DFT results

A neutral Sn-on-Ge antisite in ordered Sn0.25Ge0.5Si0.25O2 (C2/m) (36-atom cell, from the pure elements) was studied in MACE-MPA-0 (machine-learned potential), where its defect formation energy equals 0.29 eV.
Within LDA, a neutral Ga-on-S antisite in a sheet of GaS (36-atom cell, S-rich) (remark: doubtful: it includes the strain energy of another functional's geometry) is found to have a defect formation energy of 4.97 eV.
A neutral vacancy on the As sublattice (next to 4 In) in ordered Ga0.5In0.5As0.5Sb0.5 (P3m1) (36-atom cell, from the pure elements) was studied in MACE-MPA-0 (machine-learned potential), where its defect formation energy equals 1.72 eV.
Within PBEsol, a neutral O vacancy in alpha-quartz GeO2 (P3221) (27-atom cell, Ge-rich) is found to have a defect formation energy of 0.65 eV.
Within LDA, a neutral Te-on-Se antisite in NbWSe2Te2 (P-6m2) (24-atom cell, from the pure elements) (remark: doubtful: it includes the strain energy of another functional's geometry) is found to have a defect formation energy of 0.39 eV.
A neutral vacancy on the N sublattice (next to 2 Ge and 1 Si) in ordered Ge1.5Si1.5N4 (P-6) (28-atom cell, from the pure elements) was studied in PET-OMat-S (machine-learned potential), where its defect formation energy equals 2.78 eV.
Within LDA, a neutral vacancy on the Te sublattice (site 1 of 3) in ordered SbAsSe1.5Te1.5 (Cm) (30-atom cell, from the pure elements) (remark: doubtful: it includes the strain energy of another functional's geometry) is found to have a defect formation energy of 1.82 eV.
Within r2SCAN, a neutral W-on-Ta antisite in Ta3W4 (R3) (35-atom cell, W-rich) is found to have a defect formation energy of -0.31 eV.
A neutral Ge-on-S antisite in a sheet of ordered GeS0.5Se0.5 (36-atom cell, from the pure elements) was studied in LDA (remark: doubtful: it includes the strain energy of another functional's geometry), where its defect formation energy equals 2.61 eV.
A neutral vacancy on the O sublattice (site 2 of 5) in In2GeSiO7 (Cm) (33-atom cell, from the pure elements) was studied in RPBE (remark: doubtful: it includes the strain energy of another functional's geometry), where its defect formation energy equals 2.44 eV.
A neutral vacancy on the Ga sublattice in ordered AgIn0.5Ga0.5Se2 (I-4) (32-atom cell, from the pure elements) was studied in PBE+D3 (remark: doubtful: it includes the strain energy of another functional's geometry), where its defect formation energy equals 3.02 eV.
A neutral Au interstitial in Au (Fm-3m) (27-atom cell, from the pure elements) was studied in PBE (remark: doubtful: the cell, or its vacuum, may be too small for this result), where its defect formation energy equals 4.93 eV.
A neutral Si vacancy (next to 1 C) in CSi3 (P3m1) (36-atom cell, Si-rich) was studied in AM05 (remark: doubtful: it includes the strain energy of another functional's geometry), where its defect formation energy equals -0.66 eV.
A neutral Cu self-interstitial in fcc Cu (27-atom cell, from the pure elements) was studied in GFN1-xTB (tight binding), where its defect formation energy equals 2.23 eV.
Within PBE, a neutral S-on-Sn antisite in a sheet of SnS2 (36-atom cell, Sn-rich) (remark: doubtful: it includes the strain energy of another functional's geometry) is found to have a defect formation energy of 2.84 eV.
A neutral vacancy on the Co sublattice in B2 CoAl (32-atom cell, Al-rich) was studied in PBE (remark: doubtful: it includes the strain energy of another functional's geometry), where its defect formation energy equals 0.04 eV.